First-principles data

r²SCAN predicts that TmLu3Al8 (P3m1) has a mean energy of a set of vacancies of 1.79 eV.
r²SCAN gives Ba3W2O9 (R-3c) a formation energy of -2.9 eV per atom.
r²SCAN gives K2Mo3S4 (R-3) a density of 4.01 g/cm³, an energy above competing phases of 62 meV/atom and a cohesive energy of 4.33 eV/atom.
r²SCAN gives the (105) face of PaCo2Si2 (I4/mmm) a surface energy of 2.0 J/m².
r²SCAN gives CsLuSi4Te10 (I-4) a magnetic moment of 0.0 μB per atom.
the study of a defect (r2SCAN, against HSE06's band edges) predicts that a Co substitutional on Zn in ZnB2O4 (R-3) has a defect's formation energy in mid-gap, under the growth that favours it of -0.01 eV.
r2SCAN+rVV10 gives HfZr3O (Pm-3m) a density of 8.42 g/cm³, an energy above competing phases of 38 meV/atom, a cohesive energy of 6.71 eV/atom and a states at Fermi level of 0.67 per eV per atom.
a learned potential, on slabs that it relaxed and DFT didn't predicts that BaFe3Si3 (P63/m) has a mean surface energy of the equilibrium shape, from slabs that a learned potential relaxed and DFT didn't of 0.78 J/m², a share of the equilibrium shape on its main form of face, from slabs that a learned potential relaxed and DFT didn't of 67 %, a flatness of the equilibrium shape, from slabs that a learned potential relaxed and DFT didn't of 1, an elongation of the equilibrium shape, from slabs that a learned potential relaxed and DFT didn't of 2.18 and a sphericity of the equilibrium shape, from slabs that a learned potential relaxed and DFT didn't of 0.87.
r²SCAN predicts that L12 TaCo3 has a shear modulus of 91 GPa and a Young's modulus of 243 GPa.
r²SCAN predicts that TiTa2N5 (Cmcm) (remark: the magnetic order is undecided) has a largest atomic moment of 0.13 μB, a magnetisation of 0.07 T, a size of the spin polarisation at Fermi level of 37 % and a lead of parallel spins over the best other order of 1 meV per magnetic atom.
r²SCAN gives Sr2Ti2As2OF2 (I4/mmm) a bulk modulus of 81 GPa.
r²SCAN gives FeNi8Ga3 (Immm) a shear modulus of 78 GPa and a Young's modulus of 207 GPa.